{"compound": "YGa₂", "space_group": "P6/mmm", "system": "-1.5% biaxial strain in the (11-20) plane", "method": "optB86b-vdW", "remark": "doubtful: the average over energy may be far from the value at the Fermi level itself, and can even change the other way", "density of states N(E) averaged over approximately E_F ± 0.2 eV [states/eV per atom]": 0.420}
{"compound": "Ti2ZrC3", "space_group": "I4/mmm", "method": "DFT (r2SCAN)", "density of states N(E) averaged over approximately E_F ± 0.2 eV [states/eV per atom]": 0.125, "direction-averaged Drude plasma frequency [eV]": 2.928, "free-carrier plasma energy in the c direction [eV]": 3.153, "bulk resistivity × MFP, directional mean [10⁻¹⁶ Ω m²]": 33.16, "basal-plane resistivity scaling figure of merit (ρ_0λ) [10⁻¹⁶ Ω m²]": 34.60, "ρλ along the c-axis [10⁻¹⁶ Ω m²]": 30.61}
{"compound": "L12 ScAl3", "space_group": "Pm-3m", "system": "-4.5% biaxial strain in the (110) plane", "method": "DFT (LDA)", "density of states N(E) averaged over approximately E_F ± 0.2 eV [states/eV per atom]": 0.313, "average Fermi velocity [10⁵ m/s]": 6.966, "E(ε) − E(0) [meV/atom]": 51.23, "direction-averaged in-plane stress σ_ip (positive for tension) [GPa]": -11.83}
{"compound": "Ta₃Si", "space_group": "Pm3̄n", "system": "on the lattice of V3Si", "method": "PW91", "density of states N(E) averaged over approximately E_F ± 0.2 eV [states/eV per atom]": 0.729}